Q: What does HISS give for a neutral O vacancy (site 2 of 3) in monoclinic La6 N1 O5 [C2/m] (periodic cell with 36 atoms)?
A: The DOS near EF (about ±0.4 eV) is 0.343 states/eV per atom.

Task: estimate the DFT-PBEsol result for a Pb substitutional on Ga (site 2 of 3) in trigonal Ga2 Sc3 Zn1 [P-3m1] (sublattice concentration 1/12).
Answer: DOS near EF (about ±0.4 eV) 0.574 states/eV per atom